Relaxed structures from a DFT study of Al(N(CH3)2)3 adsorbed on Al/Ni-terminated NiAl(110) precovered with 12.2 Al per nm²

They can include metastable forms and reference structures, such as a clean host or a free molecule. Learned potentials proposed many of the starting structures, and made any amorphous part.

A slab (Al77C6H18N3Ni56), relaxed in rev-vdW-DF2 with the first 56 atoms held:
160
Lattice="14.112 0 0 -4.704 11.6418 0 0 0 27.5" pbc="T T F"
Ni 0 0 6
Ni 7.056 0 6
Al 4.704 0.832 6
Al 11.76 0.832 6
Ni 2.352 1.663 6
Ni 9.408 1.663 6
Al 0 2.495 6
Al 7.056 2.495 6
Ni 4.704 3.326 6
Ni 11.76 3.326 6
Al 2.352 4.158 6
Al 9.408 4.158 6
Ni 0 4.989 6
Ni 7.056 4.989 6
Al -2.352 5.821 6
Al 4.704 5.821 6
Ni 2.352 6.652 6
Ni 9.408 6.652 6
Al 0 7.484 6
Al 7.056 7.484 6
Ni -2.352 8.316 6
Ni 4.704 8.316 6
Al 2.352 9.147 6
Al 9.408 9.147 6
Ni 0 9.979 6
Ni 7.056 9.979 6
Al -2.352 10.81 6
Al 4.704 10.81 6
Ni 3.528 0 8.037
Ni 10.584 0 8.037
Al 1.176 0.832 8.037
Al 8.232 0.832 8.037
Ni 5.88 1.663 8.037
Ni 12.936 1.663 8.037
Al 3.528 2.495 8.037
Al 10.584 2.495 8.037
Ni 1.176 3.326 8.037
Ni 8.232 3.326 8.037
Al -1.176 4.158 8.037
Al 5.88 4.158 8.037
Ni 3.528 4.989 8.037
Ni 10.584 4.989 8.037
Al 1.176 5.821 8.037
Al 8.232 5.821 8.037
Ni -1.176 6.652 8.037
Ni 5.88 6.652 8.037
Al 3.528 7.484 8.037
Al 10.584 7.484 8.037
Ni 1.176 8.316 8.037
Ni 8.232 8.316 8.037
Al -1.176 9.147 8.037
Al 5.88 9.147 8.037
Ni -3.528 9.979 8.037
Ni 3.528 9.979 8.037
Al 1.176 10.81 8.037
Al 8.232 10.81 8.037
Ni 0.015 0.002 10.042
Ni 11.773 3.36 9.999
Ni -0.001 5.003 10.032
Ni 2.358 6.615 9.998
Ni 4.674 8.299 10.029
Al 9.414 9.15 10.014
Ni -0.005 9.997 10.036
Ni 7.053 9.992 10.037
Al 4.707 0.846 10.082
Al 11.797 0.861 10.069
Ni 2.359 1.686 10.063
Ni 9.411 1.653 10.052
Al 0.003 2.494 10.121
Al 7.052 2.482 10.096
Ni 4.703 3.338 10.098
Al 2.355 4.146 10.123
Al 9.416 4.173 10.097
Ni 7.052 4.967 10.098
Al 4.711 5.803 10.093
Al 11.745 5.826 10.117
Ni 9.377 6.661 10.053
Al 0.015 7.496 10.125
Al 7.026 7.463 10.057
Ni -2.329 8.302 10.051
Al 2.314 9.127 10.118
Al -2.34 10.822 10.055
Al 4.686 10.799 10.064
Ni 2.353 11.619 10.076
Ni 10.608 0.032 12.014
Al 10.62 2.514 12.01
Al -1.177 4.15 12.022
Al 1.177 5.85 12.015
Al 3.49 7.485 12.024
Ni 8.256 8.331 11.976
Al 5.883 9.129 12.027
Ni -3.568 9.976 12.019
Al 1.184 0.833 12.059
Al 8.254 0.82 12.122
Ni 8.232 3.311 12.123
Al 8.21 5.792 12.141
Al 10.578 7.461 12.051
Al -1.166 9.141 12.052
Ni 3.49 9.963 12.149
Al 1.187 10.843 12.126
Al 8.196 10.8 12.078
Ni -1.18 11.629 12.107
Ni 5.854 1.657 12.183
Al 3.543 2.522 12.158
Al 5.887 4.157 12.201
Ni 3.587 5.017 12.216
Ni 5.874 6.628 12.19
Ni -1.198 6.678 12.243
Ni 1.189 3.282 12.272
Ni 12.959 1.592 12.382
Ni 10.529 4.983 12.357
Ni 1.207 8.434 12.573
Al 7.11 7.594 14.049
Al 4.852 10.715 13.979
Al 9.419 9.116 14.076
Al -2.433 10.758 14.091
Al 7.09 2.364 14.151
Al 2.146 4.638 14.209
Al 4.723 0.845 14.279
Al 11.276 1.206 14.272
Al -0.344 3.069 14.349
Al 9.563 3.494 14.299
Al 4.447 6.289 14.255
Al 0.389 6.849 14.343
Al 2.902 8.771 14.329
Al -1.977 5.22 14.354
Al 13.885 0.319 14.5
Al 9.641 6.324 14.497
Al -2.14 7.943 14.46
Al 0.051 9.71 14.47
Al 2.153 1.888 14.569
Al 7.105 10.097 15.215
Al 5.017 8.373 15.948
H 7.059 5.982 16.014
H 3.742 11.168 16.2
N 4.955 6.331 16.269
H 6.096 4.534 16.368
N 3.127 9.117 16.359
H 2.018 10.928 16.548
C 6.207 5.609 16.6
H 2.915 5.962 16.804
H 1.892 7.429 16.821
C 3.031 10.542 16.762
H 7.804 7.763 17.002
N 6.433 9.394 16.997
H 4.015 4.624 17.123
C 3.923 5.723 17.149
C 2.165 8.404 17.237
H 1.23 8.986 17.311
H 5.476 11.253 17.411
H 6.448 5.703 17.674
C 7.418 8.527 17.689
H 3.231 10.658 17.841
C 6.05 10.479 17.931
H 8.275 9.13 18.038
H 4.049 6.056 18.195
H 2.571 8.273 18.255
H 6.958 10.953 18.342
H 6.966 8.033 18.566
H 5.455 10.092 18.778

A slab (Al77C6H18N3Ni56), relaxed in rev-vdW-DF2 with the first 56 atoms held:
160
Lattice="14.112 0 0 -4.704 11.6418 0 0 0 27.5" pbc="T T F"
Ni 0 0 6
Ni 7.056 0 6
Al 4.704 0.832 6
Al 11.76 0.832 6
Ni 2.352 1.663 6
Ni 9.408 1.663 6
Al 0 2.495 6
Al 7.056 2.495 6
Ni 4.704 3.326 6
Ni 11.76 3.326 6
Al 2.352 4.158 6
Al 9.408 4.158 6
Ni 0 4.989 6
Ni 7.056 4.989 6
Al -2.352 5.821 6
Al 4.704 5.821 6
Ni 2.352 6.652 6
Ni 9.408 6.652 6
Al 0 7.484 6
Al 7.056 7.484 6
Ni -2.352 8.316 6
Ni 4.704 8.316 6
Al 2.352 9.147 6
Al 9.408 9.147 6
Ni 0 9.979 6
Ni 7.056 9.979 6
Al -2.352 10.81 6
Al 4.704 10.81 6
Ni 3.528 0 8.037
Ni 10.584 0 8.037
Al 1.176 0.832 8.037
Al 8.232 0.832 8.037
Ni 5.88 1.663 8.037
Ni 12.936 1.663 8.037
Al 3.528 2.495 8.037
Al 10.584 2.495 8.037
Ni 1.176 3.326 8.037
Ni 8.232 3.326 8.037
Al -1.176 4.158 8.037
Al 5.88 4.158 8.037
Ni 3.528 4.989 8.037
Ni 10.584 4.989 8.037
Al 1.176 5.821 8.037
Al 8.232 5.821 8.037
Ni -1.176 6.652 8.037
Ni 5.88 6.652 8.037
Al 3.528 7.484 8.037
Al 10.584 7.484 8.037
Ni 1.176 8.316 8.037
Ni 8.232 8.316 8.037
Al -1.176 9.147 8.037
Al 5.88 9.147 8.037
Ni -3.528 9.979 8.037
Ni 3.528 9.979 8.037
Al 1.176 10.81 8.037
Al 8.232 10.81 8.037
Ni 9.415 1.7 9.994
Ni 11.758 3.334 10.014
Ni 0.018 4.984 10.039
Ni 2.333 6.613 10.045
Ni -2.365 8.339 10.003
Ni 4.705 8.343 10.037
Al 9.392 9.126 10.012
Ni 7.049 9.957 10.038
Ni 2.359 11.611 10.039
Ni 9.4 11.63 10.032
Al 4.71 0.847 10.088
Al 11.754 0.824 10.117
Ni 2.357 1.704 10.076
Al -0.013 2.474 10.086
Al 7.044 2.491 10.078
Ni 4.71 3.352 10.113
Al 2.367 4.155 10.103
Al 9.409 4.175 10.1
Ni 7.061 4.963 10.095
Al -2.339 5.838 10.12
Al 4.729 5.829 10.096
Ni 9.411 6.633 10.073
Al 7.037 7.45 10.086
Al 2.317 9.126 10.067
Ni 0.002 9.982 10.057
Al -2.331 10.842 10.051
Al 4.74 10.836 10.076
Al -0.014 7.474 10.152
Al 1.162 0.802 12.047
Al 8.281 0.835 11.977
Al 10.58 2.496 12.014
Al -1.188 4.157 11.999
Al 3.487 7.511 11.979
Ni 8.259 8.3 12.02
Al -1.205 9.141 12.036
Ni -3.557 9.948 11.952
Ni 3.531 9.985 12.007
Al 8.224 10.787 12.038
Ni 3.534 0.027 12.142
Ni 1.149 3.259 12.146
Ni 8.188 3.315 12.128
Al 1.181 5.809 12.098
Al 10.629 7.467 12.062
Al 5.855 9.134 12.111
Al 1.218 10.844 12.107
Ni 5.87 1.685 12.169
Al 3.552 2.531 12.173
Al 5.899 4.158 12.238
Ni 3.63 5.036 12.179
Al 8.215 5.791 12.161
Ni 12.927 1.615 12.259
Ni 10.554 5.019 12.256
Ni 5.893 6.65 12.302
Ni 1.119 8.382 12.298
Ni 5.928 11.588 12.365
Ni -1.109 6.67 12.533
Al 2.27 4.296 14.054
Al 2.847 8.897 14.14
Al 9.431 9.169 14.051
Al -2.443 10.685 14.056
Al 7.361 1.973 14.185
Al 9.517 3.672 14.231
Al 4.357 6.41 14.203
Al 7.136 7.581 14.18
Al 4.176 11.202 14.22
Al 4.813 0.853 14.269
Al -0.291 3.015 14.256
Al -2.061 5.12 14.333
Al 11.304 1.483 14.368
Al 0.127 9.764 14.445
Al 13.817 0.323 14.451
Al 0.637 7.058 14.493
Al -2.074 7.931 14.481
Al 6.865 10.328 14.506
Al 2.192 1.673 14.586
Al 9.623 6.421 14.582
H 4.944 3.944 15.772
H 6.334 5.055 16.004
N 4.407 5.982 16.149
C 5.312 4.809 16.348
Al 2.548 5.308 16.396
N 1.095 6.676 16.459
H -0.32 5.077 16.647
H 4.352 8.032 16.736
H 5.966 7.295 16.79
H 2.234 8.455 16.795
C 4.895 7.109 16.983
H 1.014 3.006 17.122
C -0.045 6.014 17.157
H -0.928 6.677 17.157
C 1.435 7.871 17.272
H 5.357 4.52 17.41
H 0.557 8.532 17.381
N 2.472 4.316 17.919
C 1.592 3.17 18.046
H 4.776 6.889 18.056
H 2.158 2.236 18.25
H 0.233 5.777 18.196
H 1.761 7.559 18.28
H 0.863 3.295 18.877
C 3.229 4.515 19.137
H 3.865 5.409 19.081
H 3.888 3.65 19.368
H 2.561 4.647 20.015

A slab (Al77C6H18N3Ni56), relaxed in rev-vdW-DF2 with the first 56 atoms held:
160
Lattice="14.112 0 0 -4.704 11.6418 0 0 0 27.5" pbc="T T F"
Ni 0 0 6
Ni 7.056 0 6
Al 4.704 0.832 6
Al 11.76 0.832 6
Ni 2.352 1.663 6
Ni 9.408 1.663 6
Al 0 2.495 6
Al 7.056 2.495 6
Ni 4.704 3.326 6
Ni 11.76 3.326 6
Al 2.352 4.158 6
Al 9.408 4.158 6
Ni 0 4.989 6
Ni 7.056 4.989 6
Al -2.352 5.821 6
Al 4.704 5.821 6
Ni 2.352 6.652 6
Ni 9.408 6.652 6
Al 0 7.484 6
Al 7.056 7.484 6
Ni -2.352 8.316 6
Ni 4.704 8.316 6
Al 2.352 9.147 6
Al 9.408 9.147 6
Ni 0 9.979 6
Ni 7.056 9.979 6
Al -2.352 10.81 6
Al 4.704 10.81 6
Ni 3.528 0 8.037
Ni 10.584 0 8.037
Al 1.176 0.832 8.037
Al 8.232 0.832 8.037
Ni 5.88 1.663 8.037
Ni 12.936 1.663 8.037
Al 3.528 2.495 8.037
Al 10.584 2.495 8.037
Ni 1.176 3.326 8.037
Ni 8.232 3.326 8.037
Al -1.176 4.158 8.037
Al 5.88 4.158 8.037
Ni 3.528 4.989 8.037
Ni 10.584 4.989 8.037
Al 1.176 5.821 8.037
Al 8.232 5.821 8.037
Ni -1.176 6.652 8.037
Ni 5.88 6.652 8.037
Al 3.528 7.484 8.037
Al 10.584 7.484 8.037
Ni 1.176 8.316 8.037
Ni 8.232 8.316 8.037
Al -1.176 9.147 8.037
Al 5.88 9.147 8.037
Ni -3.528 9.979 8.037
Ni 3.528 9.979 8.037
Al 1.176 10.81 8.037
Al 8.232 10.81 8.037
Ni 14.095 0.016 10.039
Ni 2.378 1.664 10.035
Ni 9.367 1.694 10.031
Ni 11.777 3.305 10.023
Ni -0.013 5.004 10.01
Ni 2.345 6.638 10.011
Ni 9.401 6.64 10.038
Ni -2.363 8.292 10.039
Ni 4.704 8.335 10.018
Al 9.383 9.135 10.04
Ni 0.01 9.985 10.039
Ni 7.039 9.968 10.031
Al -2.353 10.805 10.008
Ni 7.085 0.014 10.104
Al 11.739 0.818 10.106
Al 4.732 0.853 10.068
Al 0.027 2.503 10.094
Al 7.036 2.502 10.12
Ni 4.702 3.356 10.094
Al 2.342 4.144 10.091
Al 9.422 4.175 10.105
Ni 7.068 4.976 10.101
Al 4.719 5.828 10.076
Al 11.749 5.812 10.119
Al 0.001 7.49 10.117
Al 7.053 7.476 10.073
Al 2.34 9.154 10.103
Al 4.715 10.842 10.138
Al 1.2 0.839 12.039
Al 10.607 2.453 11.986
Al -1.162 4.157 12.011
Al 1.17 5.82 12.016
Al 3.501 7.486 11.98
Al 10.568 7.475 12.05
Al -1.176 9.132 12.037
Ni -3.528 9.981 11.973
Al 8.221 10.839 12.027
Ni -1.205 11.617 11.982
Al 3.539 2.516 12.131
Ni 3.536 4.986 12.091
Al 8.225 5.829 12.138
Ni 8.205 8.375 12.108
Al 5.827 9.111 12.086
Al 1.182 10.816 12.111
Al 8.25 0.862 12.181
Ni 13.011 1.659 12.168
Ni 8.226 3.364 12.16
Al 5.859 4.2 12.188
Ni 5.916 6.67 12.15
Ni 3.503 10.022 12.16
Ni 5.814 1.638 12.261
Ni 1.23 3.3 12.316
Ni -1.204 6.653 12.279
Ni 1.162 8.376 12.325
Ni 10.551 5.006 12.363
Ni 5.845 11.527 12.515
Al -2.367 10.742 14.041
Al 4.585 0.682 14.127
Al 6.989 2.529 14.102
Al 9.529 9.155 14.076
Al 11.501 1.385 14.235
Al 9.678 3.55 14.177
Al 2.267 4.671 14.239
Al 4.468 6.303 14.15
Al 7.073 7.404 14.243
Al 2.867 8.664 14.244
Al -0.322 3.052 14.324
Al -1.95 5.224 14.361
Al 0.484 6.845 14.371
Al 7.053 10.157 14.406
Al 4.375 10.921 14.365
Al 13.952 0.305 14.457
Al 2.151 1.899 14.546
Al 9.664 6.408 14.518
Al -2.059 7.942 14.451
Al 0.192 9.605 14.487
H 7.793 4.685 15.953
N 6.945 2.714 16.09
N 8.888 0.084 16.238
Al 8.866 2.094 16.24
H 6.024 4.644 16.185
H 2.103 11.228 16.216
C 6.975 4.158 16.466
H 5.619 1.095 16.572
H 4.885 2.709 16.636
H 10.962 0.183 16.805
C 5.805 2.138 16.848
C 2.975 11.136 16.876
H 11.363 3.393 16.959
H 3.13 10.059 17.058
H 5.472 10.242 17.091
C 5.326 11.336 17.124
H 7.128 4.268 17.552
N 9.556 2.7 17.803
H 2.766 11.623 17.845
H 5.998 2.191 17.933
C 10.883 3.268 17.942
H 5.118 11.641 18.162
H 10.852 4.267 18.427
H 11.547 2.627 18.561
H 7.905 2.107 18.988
C 8.909 2.55 19.089
H 8.789 3.525 19.608
H 9.489 1.896 19.777

A slab (Al77C6H18N3Ni56), relaxed in rev-vdW-DF2 with the first 56 atoms held:
160
Lattice="14.112 0 0 -4.704 11.6418 0 0 0 27.5" pbc="T T F"
Ni 0 0 6
Ni 7.056 0 6
Al 4.704 0.832 6
Al 11.76 0.832 6
Ni 2.352 1.663 6
Ni 9.408 1.663 6
Al 0 2.495 6
Al 7.056 2.495 6
Ni 4.704 3.326 6
Ni 11.76 3.326 6
Al 2.352 4.158 6
Al 9.408 4.158 6
Ni 0 4.989 6
Ni 7.056 4.989 6
Al -2.352 5.821 6
Al 4.704 5.821 6
Ni 2.352 6.652 6
Ni 9.408 6.652 6
Al 0 7.484 6
Al 7.056 7.484 6
Ni -2.352 8.316 6
Ni 4.704 8.316 6
Al 2.352 9.147 6
Al 9.408 9.147 6
Ni 0 9.979 6
Ni 7.056 9.979 6
Al -2.352 10.81 6
Al 4.704 10.81 6
Ni 3.528 0 8.037
Ni 10.584 0 8.037
Al 1.176 0.832 8.037
Al 8.232 0.832 8.037
Ni 5.88 1.663 8.037
Ni 12.936 1.663 8.037
Al 3.528 2.495 8.037
Al 10.584 2.495 8.037
Ni 1.176 3.326 8.037
Ni 8.232 3.326 8.037
Al -1.176 4.158 8.037
Al 5.88 4.158 8.037
Ni 3.528 4.989 8.037
Ni 10.584 4.989 8.037
Al 1.176 5.821 8.037
Al 8.232 5.821 8.037
Ni -1.176 6.652 8.037
Ni 5.88 6.652 8.037
Al 3.528 7.484 8.037
Al 10.584 7.484 8.037
Ni 1.176 8.316 8.037
Ni 8.232 8.316 8.037
Al -1.176 9.147 8.037
Al 5.88 9.147 8.037
Ni -3.528 9.979 8.037
Ni 3.528 9.979 8.037
Al 1.176 10.81 8.037
Al 8.232 10.81 8.037
Ni 9.411 1.699 9.993
Ni 11.757 3.315 10.005
Ni -2.352 8.316 10.022
Ni 4.703 8.341 10.036
Al 9.396 9.128 10.012
Ni 0.009 9.998 10.047
Ni 7.049 9.958 10.038
Al -2.333 10.836 10.039
Ni 2.361 11.611 10.041
Ni 9.401 11.632 10.033
Al 11.754 0.819 10.117
Al 4.715 0.857 10.081
Ni 2.361 1.706 10.078
Al -0.007 2.48 10.091
Al 7.043 2.493 10.083
Ni 4.709 3.36 10.112
Al 2.36 4.161 10.114
Al 9.411 4.174 10.107
Ni 0.009 5.002 10.063
Ni 7.062 4.965 10.1
Al 4.729 5.83 10.098
Al 11.75 5.819 10.104
Ni 2.342 6.613 10.05
Ni 9.389 6.636 10.053
Al 0.006 7.488 10.129
Al 7.033 7.454 10.085
Al 2.322 9.128 10.073
Al 4.74 10.834 10.078
Al 1.16 0.807 12.043
Al 8.28 0.834 11.978
Al 10.577 2.49 12.014
Al -1.199 4.127 11.995
Al 3.494 7.508 11.985
Al 10.589 7.473 12.049
Ni 8.255 8.308 12.018
Al -1.187 9.148 12.028
Ni -3.546 9.961 11.956
Ni 3.538 9.986 12.017
Al 8.228 10.785 12.04
Ni 3.521 0.034 12.092
Ni 8.191 3.314 12.134
Al 1.161 5.832 12.126
Al 5.856 9.131 12.113
Al 1.214 10.839 12.11
Ni 5.865 1.678 12.177
Al 3.557 2.542 12.174
Ni 1.162 3.262 12.185
Al 5.901 4.158 12.241
Ni 3.631 5.038 12.184
Al 8.221 5.79 12.162
Ni -1.212 6.645 12.21
Ni 12.927 1.61 12.258
Ni 10.553 5.018 12.308
Ni 5.91 6.652 12.293
Ni 1.133 8.375 12.321
Ni 5.927 11.58 12.362
Al 2.248 4.363 14.084
Al 9.471 9.159 14.057
Al -2.4 10.684 14.053
Al 7.35 1.96 14.186
Al 9.531 3.651 14.245
Al 4.403 6.424 14.208
Al 7.164 7.577 14.184
Al 2.885 8.883 14.159
Al 4.189 11.204 14.221
Al 4.776 0.809 14.251
Al -0.31 3.017 14.277
Al -1.958 5.19 14.311
Al 13.838 0.312 14.446
Al 11.313 1.464 14.361
Al -1.958 7.884 14.41
Al 0.154 9.692 14.434
Al 2.163 1.708 14.54
Al 6.885 10.314 14.508
Al 9.675 6.41 14.562
Al 0.743 6.974 14.6
H 4.988 3.916 15.69
H 6.39 4.987 16.01
N 4.479 5.951 16.12
C 5.351 4.754 16.309
Al 2.62 5.295 16.462
N 1.205 6.678 16.606
H -0.181 5.058 16.811
H 4.42 7.958 16.838
H 6.027 7.2 16.909
H 2.316 8.482 16.87
C 4.946 7.015 17.042
H 2.928 2.458 17.072
H -0.848 6.667 17.207
C 0.047 6.025 17.284
C 1.481 7.938 17.334
H 0.597 8.601 17.308
H 5.34 4.434 17.363
N 2.667 4.333 18.004
C 2.86 2.9 18.079
H 4.774 6.71 18.089
H 0.269 5.848 18.347
H 1.723 7.736 18.391
H 2.026 2.395 18.611
H 3.797 2.632 18.615
C 2.613 4.915 19.33
H 2.51 6.01 19.292
H 1.762 4.521 19.927
H 3.534 4.697 19.914
